Computed values

1. trigonal Ir2TeSeF2 [No. 156], 2/2 SL: HSE06+D3 calculated band gap 1.68 eV
2. cubic HfFeIrGa [No. 216]: HSEsol calculated band gap 1.03 eV